First-principles data

At the DFT (PBEsol) level, the scheelite-type barium tungstate(001) surface (thickness t = 6.3 Å) shows an ionization potential of 6.8 eV.
At the PBEsol+DMFT level, a neutral Bi vacancy (site 2 of 2) in RuAgBi2O6 in R3 (30-atom cell) shows a largest screened d-shell local moment in the paramagnetic phase of 1.696 Bohr magnetons and a maximum instantaneous local moment of a d shell of 2.250 Bohr magnetons.
At the r2SCAN+rVV10 level, Al$_{4}$Se$_{3}$S$_{3}$ in Cm, no. 8 shows an electron band mass of 0.54 m_e.
According to TASK, Na2SnI3Cl in Amm2 has an electron band mass of 0.69 m_e.
At the r2SCAN meta-GGA level, a neutral missing Br atom in FrSnBr$_{3}$ in Pm$\bar{3}$m, no. 221 (35-atom supercell, referenced to the pure elements) (remark: doubtful) shows a formation energy E$_{f}$ of 3.0 eV.
At the GW (G₀W₀@HSE06) level, MgAl$_{10}$O$_{16}$ in R3m, no. 160 shows a computed largest gap near E$_{F}$ of 8.008 eV and a computed electronic gap between occupied and empty levels of 8.008 eV.
According to DFT-LDA, a Ni-on-vanadium substitution in Zr$_{2}$TiVN$_{4}$ in R3m, no. 160 (1/4 substitution) (remark: doubtful: the cells may differ in a second way, such as a distortion that only some of them made, so their differences needn't come from the stated change) has a DOS near E$_{F}$ (about ±0.4 eV) of 0.441 states/eV per atom.
According to DFT (PBEsol), Ba$_{2}$Ga$_{4}$PSe$_{7}$ in P1, no. 1 (middle dopant–dopant configuration) has an E(pair) − E(isolated defects) of -1.288 eV.
At the DFT (PBEsol) level, the MgLa$_{2}$Y(100) surface in C2/m, no. 12 (thickness t = 13.1 Å) shows a workfunction of 3.2 eV.
According to r2SCAN meta-GGA, a neutral missing N atom (site 4 of 8) in SnSi$_{5}$N$_{8}$ in Pm, no. 6 (28-atom supercell, referenced to the pure elements) has a formation energy E$_{f}$ of 1.8 eV.
At the HSE12 level, a sheet of SbTeBr in P3m1 (1 layer) shows a computed energy gap of 2.1 eV.
According to HSE06 hybrid DFT, Cs$_{2}$Rb$_{2}$Na$_{4}$SeS$_{3}$ in I4mm, no. 107 has a ΔH$_{mix}$ relative to CsRbNa$_{2}$S$_{2}$ (P4mm) and CsRbNa$_{2}$Se$_{2}$ (P4mm) of 1.802 meV per atom.
At the HSE06 hybrid DFT level, TaTi$_{5}$In$_{2}$ in I4/mmm, no. 139 shows a DOS near E$_{F}$ (about ±0.4 eV) of 0.776 states/eV per atom and a ΔH$_{mix}$ relative to Ti$_{3}$In (P4/mmm) and Ta$_{3}$In (P4/mmm) of -36.89 meV per atom.
According to r2SCAN+rVV10, the (010) surface of Co2Pt6Ni in Fmmm (11.2 Å film) has a DOS near E$_{F}$ (about ±0.2 eV) of 0.855 states/eV per atom, a spin polarization near E$_{F}$ of -50.68 % and a max. atomic spin moment m$_{s}$ of 2.256 Bohr magnetons.
At the optB88-vdW level, Se substituting for N in CN in Pnnm (1 in 32) (remark: doubtful: it includes the strain energy of another functional's geometry) shows a ΔE$_{sub}$ of 9.0 eV.
According to MACE-MPA-0 (machine-learned potential), a Ce-on-Nb substitution in niobium monosulfide in P3m1, no. 156 (1/18 substitution) has a ΔE$_{sub}$ of -0.5 eV.